Calculated properties

Ag2MgTeSe4 in Imma, #74, Imma-type order, 62% pairs of dissimilar atoms
functional: HSE
remark: doubtful: it includes the strain energy of another functional's geometry
E_rel (reference: Imma ordering, 46% unlike pairs): 21.68 meV per atom